First-principles data

intermetallic Pt3Cd [#123] by SevenNet-l3i5 (machine-learned potential) => softest optical mode frequency at q = 0 (negative if unstable) 67.41 cm^-1
intermetallic VRh [#51] by WC => calculated electronic band gap 0.00 eV
potassium niobium oxide KNbO3 [#38] by HSEsol => calculated minimum direct band gap 4.164 eV
Al2PBi [#26] by DFT (PBEsol) => Debye temperature from elastic constants 283.3 K
iridium oxide IrO2 [#136] by DFT (r2SCAN) => ρλ along the c-axis 16.03 10⁻¹⁶ Ω m²
MgZnTe2 [I-42d], +1% biaxial strain in the (110) plane, other dimensions held by DFT (r2SCAN) => total energy per atom referenced to zero strain 1.909 meV per atom, mean in-plane normal stress in the tension-positive convention 0.959 GPa
tantalum tungsten molybdenum phosphide TaW2MoP4 [#5] by hybrid DFT (HSE06) => near-Fermi-level density of states (DOS, window half-width ≈ 0.2 eV) 0.441 states/eV per atom
yttrium copper sulfide YCuS2 [#10] by hybrid DFT (HSE06) => calculated minimum direct band gap 2.494 eV
intermetallic YCoAl5 [#123], uniaxial strain ∥ [100]: +3% by hybrid DFT (HSE06) => calculated electronic band gap 0.00 eV
ZnGa6SiN8 [#111] by PET-MAD-S 1.6 (machine-learned potential) => E_f -0.70 eV atom⁻¹
CdSiPAs [#24] by mBJ => calculated minimum direct band gap 1.909 eV
barium calcium tantalum oxide Ba3CaTa2O9 [#164] by DFT (r2SCAN) => softest optical mode frequency at q = 0 (negative if unstable) 70.91 cm^-1
InAlAsBi [#115] by PET-MAD-S 1.6 (machine-learned potential) => single-crystal elastic constant C44 33.49 GPa, Poisson's ratio (Hill) 0.287, aggregate compressional wave velocity VP 3.736 km/s, transverse elastic wave velocity in the polycrystal 2.043 km/s, Debye temperature from elastic constants 218.1 K
calcium zinc arsenide CaZn2As2 [#164], biaxial ε∥ = -2%, (0001) plane by DFT (PBEsol) => softest optical mode frequency at q = 0 (negative if unstable) 68.71 cm^-1, mean phonon thermal conductivity κph at a temperature of 300 K 5.008 W/mK, phonon thermal conductivity κph in the plane normal to c at room temperature 5.747 W/mK, κph ∥ c at room temperature 3.530 W/mK, isotropic average of the lattice thermal conductivity tensor at room temperature in the absence of isotopic disorder 5.061 W/mK
intermetallic Hf3Ni [#123] by hybrid DFT (HSE06) => near-Fermi-level density of states (DOS, window half-width ≈ 0.2 eV) 0.885 states/eV per atom, mean Fermi velocity ⟨vF⟩ 3.090 10⁵ m/s, VRH shear modulus G 49.64 GPa, modulus of elasticity (Hill average) 130.9 GPa, single-crystal elastic constant C11 218.4 GPa, single-crystal elastic constant C12 59.81 GPa
intermetallic Ir2CuZn [#99], uniaxial strain ∥ [100]: -1.5% by vdW-DF2 => atomic volume 15.1 Å^3/atom